First-principles data

Calculations on the point defect P_{Al} in AlSb (aluminum antimonide) (charge state +1, 1 unpaired electron, free-carrier scattering neglected) with r²SCAN + T-matrix and Boltzmann transport (remark: this method missed its lab check on dopants that give free carriers; the defect's scattering is probably a little low; leaves out scattering by the defect's spin or reorientation) yield a lattice thermal conductivity (LTC) with 1 × 10^17 defects/cm^3 at T = 300 K of 62.6 W/(m K), a phonon heat conductivity for 1 × 10¹⁸ defects per cubic centimetre at 300 K of 61.1 W/(m K), a lattice thermal conductivity at 300 K for a defect concentration of 1 × 10¹⁹ cm⁻³ of 50.9 W/(m K), a κ_latt(300 K) at a defect concentration of 1×10²⁰ cm⁻³ of 25.1 W/(m K) and a lattice part of the thermal conductivity at 300 K with 1 × 10²¹ defects per cm³ of 8.08 W/(m K).
With r²SCAN + T-matrix and Boltzmann transport, we obtain for the point defect P_{i} in cubic boron arsenide (#216) (q = +1, defect density 1×10²⁰ cm⁻³, without phonon-carrier scattering) (remark: this method missed its lab check on dopants that give free carriers) a lattice thermal conductivity κL at 300 K with the defect modeled as a massless force-constant perturbation of 86.9 W/(m K).
Calculations on the point defect K_{Ga} in β-gallia (q = -2 defects on Ga(oct) sites at 1E20/cm³, excl. free-carrier scattering, directional avg.) with HSE06 (partly with r²SCAN force constants) + T-matrix and Boltzmann transport (remark: the same calculation in r2SCAN missed its lab check on dopants that give free carriers; the defect's scattering is probably a little low) yield a κL (300 K, boundary MFP 20 nm) of 4.82 W/(m K), a κL (300 K, boundary MFP 100 nm) of 7.29 W/(m K) and a κL (300 K, boundary MFP 1000 nm) of 10.7 W/(m K).
With PBEsol (partly with r²SCAN force constants) + T-matrix and Boltzmann transport, we obtain for Ti on C's site in 3C-SiC (F-43m) (charge +1, 1 unpaired electron, Ti relaxed off the site, like an interstitial beside a vacancy, no free-carrier scattering, 1e20 defects/cm³) (remark: the same calculation in r2SCAN missed its lab check on dopants that give free carriers; the defect's scattering is probably a little low; leaves out scattering by the defect's spin or reorientation; may not be converged in the phonon mesh; from a small supercell, whose images affect the defect strongly; sensitive to a small gap between the defect's levels) a κL (300 K, boundary MFP 20 nm) of 24.0 W/(m K), a κL (300 K, boundary MFP 100 nm) of 44.5 W/(m K) and a κL (300 K, boundary MFP 1000 nm) of 72.3 W/(m K).